* Sr2Ag3Ga in Fmmm: r2SCAN meta-GGA reflectance (450 nm) 68 %, reflectance (550 nm) 66 %, reflectance (633 nm) 66 %, reflectance (650 nm) 67 %
* monoclinic BaPt4As6 in C2/c: r2SCAN meta-GGA field gradient Vzz (Ba) -4.82 ×10²¹ V/m², field gradient's asymmetry (Ba) 0.39, quadrupole coupling size (Ba) 27.5 MHz, highest NQR line (Ba) 14.1 MHz
* tetragonal palladium sulfide in P42/mmc: r2SCAN meta-GGA states at the Fermi level per eV per atom of its element (Pd 4d) 0.084, states at the Fermi level per eV per atom of its element (S 3p) 0.028
* Ca3ZrTa3N8 in R-3m: r2SCAN meta-GGA volume 12.9 Å³ per atom